hybrid DFT (HSE06) predicts that ZrFe2OsB2 (space group Cmmm) (remark: doubtful: it includes the strain energy of another functional's geometry) has a formation energy referenced to the P6/mmm phases of ZrFe₃B₂ and ZrOs₃B₂ of -117.6 meV atom⁻¹.